Simulation summary

We ran r2SCAN meta-GGA on orthorhombic Pd2Al (Pnma, No. 62) (r2SCAN structure, axes b < a < c) and found that its Fermi velocity averaged over the Fermi surface is 6.62 ×10⁵ m/s.